Simulation summary

the gas-phase dissociation InH2(NMe3) → InH2 + NMe3 was studied in ωB97M-V//ωB97X-D3(BJ) (remark: not checked against measurements), where its bond dissociation energy at 0 K equals 0.77 eV.
Within rev-vdW-DF2, adsorbed Ti(HI)N on N/Ti-terminated TiN(100) is found to have a net Bader charge on the adsorbate of -0.24 e, a work function change on adsorption (one adsorbate per 1.07 nm²) of 0.57 eV and a highest harmonic wavenumber of the adsorbate of 1396 cm-1.
Within LAK on r2SCAN geometries, an O atom (bonded to 4 Zn; 2.91 Å from the defect) at an O vacancy (charge +2; the missing O was bonded to 2 In, 1 Ga and 1 Zn; nearest metals Zn at 2.0 Å, In at 2.4 Å, Ga at 2.6 Å, In at 2.8 Å and Zn at 3.2 Å) in a-InGaZnO4 (cooling rate 3 K/ps) (remark: such values missed their lab check; a learned potential made the glass) is found to have a quadrupole coupling C_Q of ¹⁷O of 1.47 MHz.
Within ωB97M-V//ωB97X-D3(BJ), the gas-phase dissociative electron attachment e⁻ + BMe3(NCMe) → BMe2(NCMe)⁻ + CH3 (NCMe: acetonitrile) (remark: not checked against measurements) is found to have a thermochemical threshold energy at 0 K of 1.85 eV.
the second intermediate in the aqueous cleavage of the Si-N bond of Si(OH)3-NH2 (a cluster model of silicon nitride) by water (6 further explicit waters, in pure water, associative path; at this point: adduct) was studied in B3LYP-D4/C-PCM, where its Si-N distance (bond to the leaving group) equals 1.942 Å.
Ta(NtBu)(NEt2)3 adsorbed on fluorinated wurtzite ZnO(10-10), with 11.9 F per nm² (associative (non-dissociative) adsorption at 0.50 nm⁻²) was studied in r2SCAN+rVV10 (remark: the surface is metastable, as it has a lower form; a bond of the surface opens), where its net Bader charge on the adsorbate equals 0.46 e and its vacuum level shift on adsorption equals -1.48 eV.
The reaction O-H* + Hf(OiPr)4 → O-Hf(OiPr)3* + iPrOH (Hf(OiPr)4 = tetraisopropoxohafnium) at a full inhibitor layer of (dimethylamino)trimethylsilane (bound by SiMe3(NMe2) + H* → SiC3H9* + C2H7N; 2.8 per nm²), less one molecule per cell, on a-SiO2 (4.1 OH/nm²) (supercell area 1.45 nm², p_gas = 10 Pa) was studied in transition-state theory on optB88-vdW//r2SCAN+rVV10 (remark: not checked against measurements; one patch of a glass that a learned potential made; the slab has a lower form; with estimated vibrations), where its Arrhenius activation energy of desorption of the gaseous product (250 °C) equals 1.02 eV and its log10 of the rate constant of desorption of the gaseous product in s⁻¹ (250 °C) equals 7.8.
Within DFT-r2SCAN, In substituting for Hf (In_Hf) in monoclinic HfO2 (most stable geometry for each charge state) (remark: not checked against measurements) is found to have a relaxation volume (charge -1, Fermi level at the valence band top) of 4.2 Å³, a relaxation volume (charge -1, Fermi level at the conduction band bottom) of 3.3 Å³, a slope of the formation energy with tensile biaxial strain in the (001) plane (charge -1, Fermi level at the valence band top) of -75 meV/% and a slope of the formation energy with tensile strain under uniaxial stress along [100] (charge -1, Fermi level at the valence band top) of -57 meV/%.
the gas-phase abstraction SiBr4 + SiCl3 → SiBr3 + SiBrCl3 was studied in PW6B95-D3(BJ)//ωB97X-D3(BJ) (remark: the same calculation in ωB97M-V missed its lab check on activation energies), where its activation enthalpy at 298 K (from separated reactants, doublet path) equals 22.9 kJ/mol.
the gas-phase dissociation HfCp2F → HfCp2 + F was studied in r2SCAN-D4//ωB97X-D3(BJ) (remark: not checked against measurements; a ground state's spin is unsure), where its bond dissociation energy at 0 K equals 6.83 eV.
Within PBEsol ΔSCF on r2SCAN+rVV10 geometries, a C atom (in C6H7; bonded to 3 C, and to Ru of the surface) of reacted Pt(MeCp)Me3 (split into C2H6Pt (on Ru), C6H7 (on Ru) and CH3 (on Ru)) on Ru(0001) (clean surface) (0.99 nm⁻² coverage) (remark: its lab check passed, but had no case like this; other products may be lower) is found to have a core-level C 1s binding energy (from the Fermi level, calibrated to one measured line) of 284.33 eV.
MoCp adsorbed on Mo(110) precovered with 10.7 O per nm² (cell cross-section 1.12 nm^2) was studied in r2SCAN+rVV10//rev-vdW-DF2 (remark: the same calculation in rev-vdW-DF2 missed its lab check on clean surfaces; the layer has a lower arrangement that the search missed; it binds differently on the clean surface), where its change in adsorption energy from the clean surface (positive if weaker) equals 0.21 eV.
a Si dangling bond (backed by three O) near the interface of SiO2 on Si0.75Ge0.25(110) strained to Si (4.3 Å into the amorphous SiO2 from interface 2, total charge +1, reaction: Si-H + H on an anion → bare Si + H2) was studied in r2SCAN + harmonic transition-state theory (remark: one path at one site in one model; only H's modes are counted; no tunnelling; the same calculation in HSE06 missed its lab check), where its kinetic isotope effect on the forward rate, hydrogen over deuterium (at 125 °C) equals 3.7, its kinetic isotope effect on the forward rate, hydrogen over deuterium (at 400 °C) equals 2.3, its kinetic isotope effect on the reverse rate, hydrogen over deuterium (at 125 °C) equals 1.9 and its kinetic isotope effect on the reverse rate, hydrogen over deuterium (at 400 °C) equals 1.8.
Within HISS, a Si dangling bond (backed by three Si, a centre of the Pb family) near the interface of SiO2/Si(110) interface (0.7 Å into the Si from interface 2, total charge 0, reaction: Si• + H2 → Si-H + H) (remark: one path at one site in one model; the bonds that change differ from those named; the released atom ends up bonded, not free; the same calculation in HSE06 missed its lab check) is found to have a forward barrier of 1.07 eV, a reverse barrier of 0.64 eV and a reaction energy (final less initial state) of 0.44 eV.
crystalline silicon (Fd-3m) with 9.2×10²⁰ cm⁻³ of nitrogen impurities occupying 1.85% of the lattice sites (periodically repeated neutral impurity with 3m point symmetry, at the pure host's r2SCAN lattice constants, SOC not included) was studied in LAK on r2SCAN geometries (remark: not checked against measurements; another form is close in energy, and other methods may prefer it; other states lie between the host-like edges), where its theoretical change in the band gap on doping (between the host-like band edges) equals 0.014 eV.
the gas-phase ligand exchange Al(CH3)2Cl + AlI3 → Al(CH3)2I + AlClI2 was studied in ωB97X-D3(BJ), where its reaction entropy at 298 K and 1 bar equals 11.6 J/(mol K) and its zero-point contribution to the reaction enthalpy equals 0.3 kJ/mol.
Within ωB97M-V/SMD//B3LYP-D4 with 12 explicit outer waters, the protolytic equilibrium [SnCl3(OH)(H2O)2] ⇌ [SnCl3(OH)2(H2O)]⁻ + H⁺ in aqueous medium (remark: this method missed its lab check; the method's mean absolute error on like measurements is 1.6 log units) is found to have a pKa at 25 °C of 5.0 and a standard Gibbs energy of reaction at 25 °C of 28.8 kJ/mol.
An In atom (bonded to 6 O; 3.87 Å from the defect) at an O vacancy holding one H (charge -1; as H on metal; the missing O was bonded to 3 In and 1 Zn; nearest metals In at 1.7 Å, In at 2.0 Å, In at 2.3 Å, In at 3.5 Å and In at 3.9 Å) in amorphous In-Ga-Zn oxide (In:Ga:Zn = 10:1:1) was studied in DFT-r2SCAN (remark: not checked against measurements; a learned potential made the glass; it may ionize in a larger cell; metals trap two of the electrons, and in HSE06 such forms are almost never as stable as charge +1; without the cell's charged background, about 0.2 eV higher per unit of positive charge; with the core hole its sign may differ), where its initial-state In 1s binding-energy shift (relative to its element's mean in the defect-free film) equals 0.09 eV and its initial-state In 1s binding-energy shift (relative to the same atom without the defect) equals 0.13 eV.
the Ti-decorated Σ3(111)/[1-10] coherent twin GB in fcc-Ir (replacing Ir, 3.12 solute atoms per nm²) was studied in DFT-r2SCAN, where its shortest Ti-Ir distance equals 2.69 Å, its Bader charge of the Ti solute equals 1.61 e and its expansion normal to the boundary, relative to the clean one equals 0.00 Å.
Tc at an interstitial site (Tc_i) in diamond cubic Si (space group Fd-3m) (charge 0, spin 1/2, about D2d symmetry, nucleus: Si with 4 Si at 2.33 to 2.39 Å and 1 Tc at 2.45 Å, 2.45 Å from the atom with the most spin, mean of 4 alike) was studied in DD-PBE0 on HSE06 geometries (remark: sensitive to the k-mesh; the isotropic part lacks core polarization), where its isotropic ²⁹Si hyperfine coupling a equals -4.58 MHz and its axial ²⁹Si hyperfine coupling b (A∥ = a + 2b) equals -8.79 MHz.
The etch step (*N)2(*NH)Si(OH) + HF(g) → (*N)2(*NH)SiF + H2O(g) (HF replacing OH, with a neighbouring group of the surface as the proton's relay) on β-Si3N4(0001) with a mixed termination of 6.0 OH nm⁻² and 6.0 NH nm⁻² (supercell cross-section 1.50 nm²) was studied in r2SCAN+rVV10 (remark: the surface is metastable, as it has a lower form), where its change in the cell's outward dipole (after the step, with any gaseous product gone, from the surface before the step) equals 0.04 e Å.
t-phase HfO2 (space group P42/nmc) with 18.8 cation% Ge (0 GPa, Hf26Ge6O64 quasirandom supercell, single configuration) was studied in DFT-PBEsol (remark: not checked against measurements; the tetragonal cell is distorted, and is tetragonal only on average), where its mean optical permittivity equals 5.01.
Si substituting for Al (Si_Al) in wurtzite AlN (space group P6_3mc) (q = +1, defect density 1×10²⁰ cm⁻³, without phonon-carrier scattering) was studied in HSE06 (partly with r2SCAN force constants) + T-matrix and Boltzmann transport (remark: the same calculation in r2SCAN missed its lab check on dopants that give free carriers; the defect's scattering is probably a little low), where its lattice thermal conductivity at 300 K (perpendicular to c) equals 313 W/(m K) and its lattice thermal conductivity at 300 K (along c) equals 285 W/(m K).
Within B3LYP-D4/C-PCM, the transition state in the aqueous cleavage of the Si-H bond of Si(SiH3)(SnH3)(OH)-H (a cluster model of SiGeSn) by water (3 further explicit waters, in pure water, direct path with no adduct; at this point: Si-O forms, Si-H breaks and 3 H transfers) is found to have a Si-H distance (bond to the leaving group) of 1.713 Å, a magnitude of the imaginary frequency of 652 cm-1, a Si-O distance (forming bond) of 1.702 Å and an angle between the forming bond and the bond to the leaving group of 85 degrees.